DFT results

[r²SCAN] RbTlBa2Br6 (R3): mass per unit volume = 3.927 g/cm3, mean nearest-neighbour (NN) spacing = 3.240 Å, lattice constant a = 8.449 Å, lattice constant c = 21.42 Å, average Rb-site bond length (6 nearest neighbors) = 3.469 Å
[r²SCAN] BaO2 (C2/m): mass per unit volume = 5.648 g/cm3, mean nearest-neighbour (NN) spacing = 1.883 Å, lattice constant a = 7.845 Å, unit cell dimension b = 3.810 Å, lattice constant c = 3.810 Å, lattice parameter β (conventional cell) = 119.1 deg [expt.: BaO2 (tetragonal, I4/mmm): density = 5.43 g/cm³]